compound, space group, case, theory, remark, result
RuPt₂Al₄ intermetallic, "R-3m, no. 166", "(10-11)-oriented surface, 10.8 Å film", DFT-HSE06, doubtful: it includes the strain energy of another functional's geometry, surface energy 1.93 J/m²
Ag2ClBr, Fmm2, "(010) surface, 17.7 Å film", MGGAC, -, electron affinity 4.14 eV